DFT results

r²SCAN+SOC run on Zr4N3 (space group C2/m, #12), neutral N-site vacancy (V_N) (site 2 of 2), calculated in a cell of 42 atoms finished: density of states within about 0.4 eV of the Fermi level = 0.398 states/eV per atom
hybrid DFT (HSE06) run on MgCu2SbS4 (space group I-42m, #121), substitutional Au impurity at the Cu site (Au_Cu), 1 in every 8 substituted (remark: doubtful: it includes the strain energy of another functional's geometry) finished: substitution energy = 0.68 eV
HSE06+D3(BJ) run on Pt2SSe3 (space group P21/m, #11), nanosheet, 2-layer slab finished: calculated smallest direct gap = 1.459 eV
DFT-PBEsol run on YZrSe3 (space group P21/m, #11) finished: volume = 23.3 Å³/atom
HISS run on barium zincate (space group Pna21, #33), (100) slab, 9.5 Å thin film (remark: doubtful: it includes the strain energy of another functional's geometry) finished: surface energy = 0.51 J/m2
PBEsol+D3(BJ) run on CaZnAsH (space group R-3m, #166), neutral Ca interstitial (Ca_i), supercell size: 56 atoms, reference: pure elements (remark: doubtful: it includes the strain energy of another functional's geometry) finished: defect formation energy = 1.20 eV
DFT (LDA) run on La2NSeF (space group C2/m, #12), (110) slab, 11.4 Å thin film finished: electron affinity = 2.81 eV
SOGGA11 run on Ca2Pt3Zn (space group R-3m, #166) finished: density of states within about 0.4 eV of the Fermi level = 0.365 states/eV per atom
HISS run on CrNi2 (space group I4/mmm, #139), (001) slab, 10.7 Å thin film finished: calculated band gap = 0.00 eV
PET-OMat-S (machine-learned potential) run on Ag2Cr3TaS8 (space group R-3m, #166), neutral Cr-site vacancy (V_Cr), supercell size: 28 atoms, reference: pure elements finished: defect formation energy = 3.31 eV
HISS run on Au6Ag2Zn3 (space group C2/m, #12), (100) slab, 13.9 Å thin film (remark: doubtful: it includes the strain energy of another functional's geometry) finished: surface energy = 1.09 J/m2
hybrid DFT (HSE06) run on InGaSTe, neutral Te vacancy in a sheet, 36-atom cell (remark: doubtful) finished: ionization energy = 6.12 eV
BLYP run on CaNiSi3 (space group I4mm, #107), (100) slab, 8.1 Å thin film finished: density of states within about 0.2 eV of the Fermi level = 0.414 states/eV per atom
DFT (r2SCAN) run on Sn2Ge3C (space group Imm2, #44) finished: volume = 22.2 Å³/atom
MACE-MPA-0 (machine-learned potential) run on Ta3WB4 (space group Cm, #8) finished: energy of formation = -0.73 eV/atom
DFT-PBEsol run on La4Ag3Sn (space group I4/mmm, #139), (100) slab, 8.1 Å thin film finished: density of states within about 0.2 eV of the Fermi level = 1.096 states/eV per atom
DFT-PBEsol run on HfTi5Nb2N8 (space group I4/mmm, #139) finished: lattice constant a = 6.073 Å, lattice constant c = 8.598 Å
DFT-PBEsol run on BaFeP (space group P4/nmm, #129), (101) slab, 10.6 Å thin film finished: surface energy = 1.00 J/m2
DFT-PBEsol run on B3Si (space group Imma, #74), substitutional Ge impurity at the B site (Ge_B) (site 4 of 4), 1 in every 24 substituted finished: substitution energy = 3.02 eV
DFT-PBEsol run on Ca3GeN (space group Pm-3m), neutral N vacancy, 35-atom cell finished: density of states within about 0.4 eV of the Fermi level = 0.626 states/eV per atom
DFT (r2SCAN) run on Mg2NiAl3 (space group P63/mmc, #194), substitutional Ca impurity at the Mg site (Ca_Mg), Ca doping level: 8.33% finished: lattice constant a = 5.273 Å, lattice constant c = 8.182 Å, mean distance from the doped site to its 16 nearest neighbours = 3.115 Å, change in volume per atom = 1.710 %
MS-B86bl run on neptunium (space group P4/nmm, #129), (100) slab, 6.8 Å thin film finished: work function = 3.34 eV
r²SCAN+rVV10 run on MgMoN2 (space group P63/mmc), W substituting for Mo, 1 in 8 finished: substitution energy = -0.07 eV
MACE-MPA-0 (machine-learned potential) run on GaAl4As2Sb3 (space group Cm, #8) finished: elastic Debye temperature = 281.2 K